Within DFT (LDA), a neutral vacancy on the Bi sublattice (VBi) in Pt<sub>2</sub>BiSe<sub>3</sub> (space group R-3m, No. 166) (48-atom supercell) is found to have a density of states within about 0.4 eV of the Fermi energy of 0.407 states/eV per atom. Ir at the W position (IrW) in 2H-tungsten disulfide (space group P6<sub>3</sub>/mmc, No. 194) (1/8 substitution) was studied in revTPSS (remark: doubtful: it includes the strain energy of another functional's geometry), where its energy of substitution equals 4.03 eV. Ge at the Ga position (GeGa) in Sc<sub>3</sub>GaN<sub>4</sub> (space group C2/m, No. 12) (1/4 substitution) was studied in GAM, where its energy of substitution equals 1.37 eV. Within DFT (LDA), the (1 0 0) face of KLiS (space group P4/nmm, No. 129) (film thickness 12.8 Å) is found to have an E<sub>vac</sub> − E<sub>VBM</sub> of 4.20 eV. Al at the Ga position (AlGa) (11-fold site) in CoGa<sub>2</sub> (space group P2<sub>1</sub>/m, No. 11) (1/24 substitution) was studied in optB88-vdW (remark: doubtful: it includes the strain energy of another functional's geometry), where its energy of substitution equals -0.45 eV. Within DFT (PBEsol), Au at the W position (AuW) in calcium tungstate (space group I4<sub>1</sub>/a, No. 88) (1/8 substitution) is found to have an energy of substitution of 13.41 eV. Zr<sub>4</sub>NiCu (space group I422, No. 97) was studied in MACE-MPA-0 (machine-learned potential), where its atomic volume equals 19.0 Å³ per atom. The (100) surface of Ca2LaIr (space group Pnma) (11.3 Å film) was studied in DFT (PBEsol), where its density of states within about 0.2 eV of the Fermi energy equals 1.052 states/eV per atom.